| Formula | Symmetry | Case | Theory | Remark | Theoretical energy band gap [eV] |
|---|---|---|---|---|---|
| tetragonal MnPd | P4/mmm | at 6 GPa | OFR2 | not the ground state | 0.00 |
| monoclinic Cu$_{2}$SSe$_{3}$SiZn | Cm | Cm order with 67% unlike pairs | HSE06 | - | 1.83 |
| C20H13Br2As | P-1 | - | CAM-B3LYP | - | 6.74 |
| trigonal ordered In$_{4.5}$Al$_{1.5}$O | P$\bar{3}$m1 | - | HSE06 | - | 0.00 |
| tetragonal Cs$_{2}$GeSe$_{4}$Zn | P4/nbm | - | B3LYP | - | 2.65 |
| In2GaAl2BAs6 | P1 | P1 order with 55% unlike pairs | PBE0 | - | 1.37 |
| monoclinic BaSb$_{3}$ | P2$_{1}$/c | -3.6% biaxial strain in the (001) plane | B1WC | - | 1.10 |
| tetragonal Cu$_{2}$S$_{4}$Sr | I4$_{1}$/a | - | r2SCAN | doubtful: two programs disagree under PBEsol | 0.00 |